Compound & Symmetry & Case & Theory & Remark & Result \\
\hline
zircon-type HfSiO₄ & - & fluorine–phosphorus complex (FO–PSi), charge -1, spin 1/2, about C1 symmetry, nucleus: P with 3 O at 1.66 to 1.78 Å and 1 Si at 2.45 Å, part of the defect and with the most spin & hybrid DFT (HSE06) & this charge is never the stable one; the isotropic part lacks core polarization & smallest-magnitude principal value of the ³¹P hyperfine tensor 1549 MHz; middle principal phosphorus-31 HFC value by magnitude 1578 MHz; largest-magnitude principal value of the ³¹P hyperfine tensor 2130 MHz \\
monoclinic HfO₂ & P2₁/c & titanium–nitrogen complex (Ti_Hf–Nᵢ), charge +1, atom: N with 2 O at 1.44 to 1.48 Å, 1 Ti at 2.01 Å and 2 Hf at 2.64 to 2.94 Å, part of the defect & DFT (r2SCAN) & - & N Bader charge q (ground state) -0.07 e \\
OH/H-terminated Ge(100)-(2×1) (one of each per dimer, all OH on the same side of the dimer row) & - & band of the Hf-N stretch of N bonded to two C and Hf (mixed with the rock of CH3 bonded to N; symmetric N-C stretch of CH3 bonded to N; 2 modes per cell) at the reacting site after the step O-H* + Hf(NMe2)4 → O-Hf(NMe2)3* + HNMe2, 1.3 nm² cell & DFT (PBEsol) & another conformer than in r2SCAN+rVV10; the product may have lower forms & intensity-weighted ⟨ν̃_harm⟩ 499 cm-1 \\
atomic H adsorbed on Al/Rh-terminated RhAl(110) precovered with 8.9 O per nm² & - & 1.01 nm² cell & RPBE//rev-vdW-DF2 & the same calculation in rev-vdW-DF2 missed its lab check on clean surfaces; the surface itself rearranges; may include a further rebuilding of the surface & E_f [reference species: H₂(g)] -0.11 eV; weakening of adsorption relative to the clean surface (positive if weaker) 0.26 eV \\
Hf & P6₃/mmc & in tension along [2-1-10], other stresses relaxed & DFT (r2SCAN) & - & minimum eigenvalue of the acoustic tensor at 6.2% tensile strain 20.6 GPa \\
Si–H bond of SiH(GeH₃)₂–H, a SiGe cluster model, cleaved by HF₂⁻ with NH₄⁺ in water & - & 3 further explicit waters, etchant at 1 mol/L, its parts already together, associative path & LC-ωPBE-D3(BJ)/SMD//B3LYP-D4 & this method missed its lab check; the change with temperature is unreliable & log10 of the Eyring rate constant per bond (s⁻¹) at 80 °C and 1 M preassociated etchant -1.1 \\
gaseous Ga(CH3)Cl2 & - & - & ωB97X-D3(BJ) & - & molecular dipole moment 2.90 D \\
hydroxylated α-cristobalite SiO₂(101) (single silanols, 4.9 OH/nm²) & - & reaction O-Si(OEt)3* + O → O-Si(OEt)2(OCHMe)* + OH (hydrogen abstraction by a radical; following O-H* + Si(OEt)4 → O-Si(OEt)3* + EtOH; the grafted Si is bonded to one O of the surface), 1.63 nm² cell & HSE06-D3(BJ)//r2SCAN+rVV10 & - & computed HOMO–LUMO gap of the thin slab before reaction (including surface states) 7.08 eV; position of the slab's highest filled level on the vacuum scale prior to the reaction step -7.99 eV; energy of the slab's lowest unoccupied state relative to the vacuum level before reaction -0.90 eV; computed final-state band gap Eg of the thin slab (with surface states, without any gas-phase product) 3.88 eV; highest occupied level of the slab relative to the vacuum level after the reaction and removal of any gaseous product -5.04 eV; lowest unoccupied energy level of the product slab with respect to vacuum, without any gaseous by-product -1.16 eV \\
OH⁻-induced splitting of TiF₃-OTi(OH)₃ (TiO₂ model cluster) at its Ti–O bond under aqueous conditions & - & 3 further explicit waters, etchant at 1 mol/L, hydrolysis & PBE0-D3(BJ)/SMD//B3LYP-D4 & this method missed its lab check; rough, as its top isn't a saddle; the metal has fewer neighbors than in many solids, so may react far more easily than its film; the metal may hold too few waters; ωB97M-V's barriers on metals are below measured ones; forms with a further bridge, which can be much lower, were left out & free energy of activation ΔG_act (25 °C, max. rise from reactants or any prior minimum) 31.7 kJ/mol; log10 of the Eyring rate constant per bond (s⁻¹) at 25 °C and 1 M etchant 7.2 \\
amorphous In-Ga-Zn oxide (In:Ga:Zn = 1:2:1) & - & O atom (bonded to 2 Ga and 1 Zn; 3.36 Å from the defect) at an O vacancy (charge +2; the missing O was bonded to 1 In, 1 Ga and 1 Zn; nearest metals Zn at 2.5 Å, In at 2.8 Å, Ga at 2.9 Å, Ga at 3.2 Å and Zn at 3.3 Å) & LAK on r2SCAN geometries & such values missed their lab check; a learned potential made the glass & ¹⁷O quadrupole coupling constant (C_Q) 4.08 MHz \\
a 2-atom Mg cluster on Ru(0001), with a quarter layer of O in hcp hollows (2×2) & - & lowest flat-lying form & r2SCAN+rVV10 & the slab's magnetism may be an artefact & d_min(Mg-Mg) in the cluster 2.92 Å; closest contact with a surface O atom 1.97 Å; Σq_Bader over the cluster atoms 2.64 e; ms of the cluster (Hirshfeld, net) 0.0 Bohr magnetons; cluster adhesion energy referenced to the unrelaxed gas-phase cluster in its supported shape (positive means bound) 5.17 eV \\
first intermediate in the aqueous cleavage of the Ge-Ge bond of GeH2(GeH3)-GeH3 (a cluster model of germanium) by F⁻ & - & 2 further explicit waters, etchant at 1 mol/L, direct path with no adduct; at this point: with the bond broken and a new group on the center & B3LYP-D4/C-PCM & - & Ge–Ge distance to the leaving group 3.528 Å; new-bond length d(Ge–F) 1.925 Å; ∠(new bond, bond to LG) 164 ° \\
amorphous oxide of In and Ga in the atomic ratio 2:1 & - & O atom (bonded to 3 In and 1 Ga; 3.88 Å from the defect) at interstitial H (charge -1; as a hydroxyl; nearest metals Ga at 2.3 Å, In at 2.4 Å, In at 2.5 Å, In at 2.7 Å and In at 2.8 Å) & LAK on r2SCAN geometries & such values missed their lab check; a learned potential made the glass; it may ionize in a larger cell; metals trap two of the electrons, and in HSE06 such forms are almost never as stable as charge +1 & ¹⁷O quadrupole coupling constant (C_Q) 2.05 MHz \\
beta-Ga2O3 & C2/m & Zn on Ga's site next to Zr on Ga's site, in its lowest form at each charge & hybrid DFT (HSE06) & not checked against measurements & ΔE^f (q = 0, hydrostatic, ΔV/V0 = -1.5%) 207 meV; ΔE^f (q = 0, hydrostatic, ΔV/V0 = +1.5%) -204 meV; formation energy at -2% (001) biaxial strain relative to the unstrained crystal, q = 0 362 meV; formation energy at +2% (001) biaxial strain relative to the unstrained crystal, q = 0 -381 meV; change in defect formation energy at -1% strain under uniaxial stress along [100], charge state 0 44 meV; change in defect formation energy at +1% strain under uniaxial stress along [100], charge state 0 -43 meV \\
amorphous In-Ga oxide (In:Ga = 1:2) & - & O atom (bonded to 1 In and 2 Ga; 2.43 Å from the defect) at interstitial H (charge +1; as a hydroxyl; nearest metals Ga at 2.3 Å, Ga at 2.4 Å, In at 2.5 Å, Ga at 3.0 Å and In at 3.0 Å) & DFT (r2SCAN) & not checked against measurements; a learned potential made the glass; without the cell's charged background, about 0.2 eV higher per unit of positive charge; with the core hole its sign may differ & O 1s XPS binding energy shift (initial-state approximation) referenced to the mean of all O sites in the defect-free film -0.70 eV; change in the atom's initial-state O 1s binding energy on introducing the defect -0.21 eV \\
freestanding (110)-oriented rutile GeO₂ (P42/mnm) film 8 cation layers thick & - & bare & r2SCAN+rVV10 & the same calculation in HSE06 missed its lab check; the k-mesh can miss a band edge & average bulk-referenced IP of the two surfaces 8.48 eV \\